Simulation summary

When L10 GaTi is calculated with PBEsol, the lattice constant a is 2.780 Å, the lattice constant c is 3.903 Å, the density is 6.474 g/cm³, the mean distance to the nearest neighbour is 2.770 Å and the shortest distance between two atoms is 2.770 Å. When Be2GaTi3 (P-3m1) is calculated with PBEsol, the lattice constant a is 4.228 Å, the lattice constant c is 5.193 Å, the density is 4.780 g/cm³, the mean distance to the nearest neighbour is 2.552 Å and the shortest distance between two atoms is 2.531 Å. We ran PBEsol on AlB₂P₂As (Cm, monoclinic) (biaxially strained by +3% in the ordered crystal's own (101̄0) plane) and found that its lattice constant a is 5.680 Å, its lattice constant b is 3.445 Å and its lattice constant c is 9.250 Å. When barium scandium tantalum oxide (Ba₂ScTaO₆) (Pmm2, orthorhombic) is calculated with PBEsol, the lattice constant a is 4.084 Å, the lattice constant b is 8.275 Å and the lattice constant c is 4.090 Å. When Sb substituting for Se in trigonal Se (P3121) (1 in 27) is calculated with r2SCAN+D3(BJ), the lattice constant a is 4.269 Å, the lattice constant c is 5.076 Å, the mean distance from the doped site to its 2 nearest neighbours is 2.624 Å and the change in volume per atom is -1.745 %. We ran PBEsol on cobalt nickel silicide (CoNi₃Si₄) (Pm, monoclinic) and found that its lattice constant a is 5.140 Å, its lattice constant b is 3.241 Å and its lattice constant c is 5.624 Å. We ran r2SCAN on Pd at the Ge position (PdGe) in TiGeO₄ (Cmmm, orthorhombic) (1 out of 4) and found that its lattice constant a is 6.405 Å, its lattice constant b is 6.438 Å, its lattice constant c is 2.936 Å, its mean distance from the doped site to its 6 nearest neighbours is 1.983 Å and its change in volume per atom is 1.615 %. When Ga substituting for Zn (site 4 of 5) in MgZn5S6 (P3m1) (6.67% Ga) is calculated with PBEsol, the lattice constant a is 3.829 Å, the lattice constant c is 18.85 Å, the mean distance from the doped site to its 4 nearest neighbours is 2.453 Å and the change in volume per atom is 1.316 %. When Ag at the Ca position (AgCa) in CaSrAsI (Pmm2, orthorhombic) (12.5% Ag-doped, at a (001) biaxial strain of +1% (ordered structure's axes)) is calculated with PBEsol, the lattice constant a is 4.880 Å, the lattice constant b is 4.957 Å, the lattice constant c is 7.116 Å, the mean distance from the doped site to its 2 nearest neighbours is 2.447 Å and the change in volume per atom is -0.779 %. When wurtzite ZnSe is calculated with PBEsol, the lattice constant a is 3.980 Å, the lattice constant c is 6.540 Å, the density is 5.345 g/cm³, the mean distance to the nearest neighbour is 2.441 Å and the mean distance from Se to its 4 nearest neighbours is 2.442 Å. As measured, it has a = 3.996, c = 6.54 Å (hexagonal) and a density of 5.26 g/cm³ (wurtzite, 300 K). When Ag substituting for Ca (6-fold site) in Ca2AsCl (P3m1) (under +1.5% of biaxial strain in the (0001) plane (on the ordered crystal's own axes), 1 in 18) is calculated with PBEsol, the lattice constant a is 4.377 Å, the lattice constant c is 7.215 Å, the mean distance from the doped site to its 6 nearest neighbours is 2.853 Å and the change in volume per atom is 0.833 %. When Cl at the C position (ClC) (site 2 of 4) in Zr₂CN (Pm, monoclinic) (Cl doping level: 12.5%) is calculated with r2SCAN, the lattice constant a is 5.590 Å, the lattice constant b is 3.263 Å, the lattice constant c is 11.30 Å, the mean distance from the doped site to its 6 nearest neighbours is 2.527 Å and the change in volume per atom is 2.432 %. We ran PBEsol on Au at the Ni position (AuNi) in gaspéite (NiCO₃) (1 out of 8) and found that its lattice constant a is 4.616 Å, its lattice constant c is 14.78 Å, its mean distance from the doped site to its 6 nearest neighbours is 2.259 Å and its change in volume per atom is 3.947 %. We ran PBE on Li2ZnSnSe4 (I-4) and found that its lattice constant a is 5.979 Å and its lattice constant c is 11.42 Å. We ran r2SCAN on 3C-GaP and found that its lattice constant a is 5.449 Å, its density is 4.135 g/cm³, its mean distance to the nearest neighbour is 2.359 Å and its shortest distance between two atoms is 2.359 Å. Experiment gives GaP (F-43m) a = 5.449 Å (300 K) and a density of 4.13 g/cm³ (zincblende, 300 K). When Se substituting for Cl in Cu3TeS3Cl (R3m) (1 in 4) is calculated with r2SCAN, the lattice constant a is 7.361 Å, the lattice constant c is 10.25 Å, the mean distance from the doped site to its 3 nearest neighbours is 2.362 Å and the change in volume per atom is 0.282 %. When cadmium beryllium selenide (CdBe₄Se₅) (I4̄m2, tetragonal) is calculated with PBEsol, the lattice constant a is 3.721 Å, the lattice constant c is 27.24 Å, the density is 4.783 g/cm³, the mean distance to the nearest neighbour is 2.273 Å and the shortest distance between two atoms is 2.227 Å. We ran PBEsol on B at the Be position (BBe) (site 1 of 2) in beryllium zinc oxide (Be₃ZnO₄) (I4̄2m, tetragonal) ((001)-oriented, in-plane biaxial strain of +0.5%, 1 of 15 sites doped) and found that its lattice constant a is 4.046 Å, its lattice constant c is 7.803 Å, its mean distance from the doped site to its 4 nearest neighbours is 1.509 Å and its change in volume per atom is -0.071 %. When ZrHf₂S₃Se₃ (P3m1, trigonal) is calculated with rev-vdW-DF2, the lattice constant a is 3.690 Å and the lattice constant c is 17.97 Å. When C at the N position (CN) in hafnium nitride (HfN) (F4̄3m, cubic) (1 out of 16) is calculated with PBEsol, the lattice constant a is 4.867 Å, the mean distance from the doped site to its 4 nearest neighbours is 2.134 Å and the change in volume per atom is 0.310 %. When InGaSe2 (R3m) (under +2% of biaxial strain in the (0001) plane (on the ordered crystal's own axes)) is calculated with PBE+D3(BJ), the lattice constant a is 3.971 Å and the lattice constant c is 24.03 Å. When Fe₃Co₂ intermetallic (R3̄m, rhombohedral) is calculated with PBE, the lattice constant a is 4.023 Å, the lattice constant c is 12.30 Å, the density is 8.247 g/cm³, the mean distance to the nearest neighbour is 2.449 Å and the shortest distance between two atoms is 2.445 Å. We ran r2SCAN on rock-salt AgCl and found that its lattice constant a is 5.545 Å, its density is 5.583 g/cm³, its mean distance to the nearest neighbour is 2.773 Å and its shortest distance between two atoms is 2.773 Å. Experiment gives it a = 5.547 Å (sodium chloride structure) and a density of 5.56 g/cm³ (face centered cubic). When ZnPTe₃ (C2/m, monoclinic) is calculated with PBE+D3(BJ), the lattice constant a is 6.740 Å, the lattice constant b is 11.68 Å, the lattice constant c is 7.298 Å, the density is 5.804 g/cm³, the mean distance to the nearest neighbour is 2.489 Å and the β of the conventional cell is 107.4 °.